Calculated properties

* Al7CuBa2 in #115: r2SCAN imaginary part of the interband dielectric function at 3 eV 17, imaginary part of the interband dielectric function at 5 eV 4.6